First-principles data

## ordered In0.5Ga1.5SSe2 (Cm)
r2SCAN results
mean distance from In to its 4 nearest neighbours: 2.580 Å
mean distance from Ga to its 4 nearest neighbours: 2.400 Å

## BGaIn2P4 (Pm)
HSE06 results
mean distance from In to its 4 nearest neighbours: 2.522 Å

## ordered InGa0.5Al0.5Sb0.5As2.5 (Cm)
PBEsol results
mean distance from In to its 4 nearest neighbours: 2.640 Å
mean distance from Sb to its 4 nearest neighbours: 2.770 Å

## ordered In0.75Ga0.25SbSe (Cm)
r2SCAN+D3(BJ) results
mean distance from In to its 4 nearest neighbours: 2.685 Å
mean distance from Ga to its 4 nearest neighbours: 2.526 Å

## In6SbAs5 (Cm)
r2SCAN results
mean distance from In to its 4 nearest neighbours: 2.733 Å

## ordered Ga0.25Al0.25In0.5P0.25As0.75 (Pmm2)
HSE06 results
mean distance from In to its 4 nearest neighbours: 2.598 Å

## ordered Al0.75In0.25P0.25As0.25Sb0.5 (Cm)
r2SCAN results
mean distance from In to its 4 nearest neighbours: 2.690 Å
mean distance from Al to its 4 nearest neighbours: 2.561 Å

## ordered In0.5Ga0.5Te0.25Se0.5S0.25 (Cm)
r2SCAN+D3(BJ) results
mean distance from In to its 4 nearest neighbours: 2.647 Å
mean distance from Ga to its 4 nearest neighbours: 2.520 Å

## ordered In0.25Ga0.75N (Cm)
r2SCAN results
mean distance from In to its 4 nearest neighbours: 2.110 Å
mean distance from Ga to its 4 nearest neighbours: 1.974 Å

## AlIn3P3Sb (Pm)
HSE06 results
mean distance from In to its 4 nearest neighbours: 2.617 Å
mean distance from Al to its 4 nearest neighbours: 2.474 Å

## AlBGaInSb4 (P222)
r2SCAN results
mean distance from In to its 4 nearest neighbours: 2.771 Å